DFT results

* Al<sub>2</sub>Ga<sub>3</sub>P<sub>4</sub>Sb [Cm, #8]: r2SCAN meta-GGA conduction-band effective mass 0.37 m0
* β-GaSe, Fe<sub>Se</sub> center, 1 in 16: rVV10 maximum site-projected spin moment 2.418 μ_B
* HfKO<sub>3</sub> [C2/c, #15]: SevenNet-l3i5 (machine-learned potential) polycrystalline shear modulus in the Voigt-Reuss-Hill approximation 10.61 GPa, VRH Young's modulus 29.23 GPa, Poisson's ratio (Hill) 0.378, longitudinal sound velocity v<sub>l</sub> (polycrystalline) 3.247 km s⁻¹, isotropic aggregate V<sub>S</sub> 1.439 km s⁻¹, θ<sub>D</sub> from the mean sound velocity 187.3 K
* CuNi<sub>4</sub>Co<sub>3</sub> [P4mm, #99]: GGA-PBEsol heat of formation 0.03 eV atom⁻¹